Calculated properties

- Hf₄N₃ [R3m], zirconium substituting for hafnium (site 2 of 4), dopant: Zr, 6.25%: DFT-PBE (remark: doubtful) N(E) within ~0.4 eV of E_F 0.424 states/eV per atom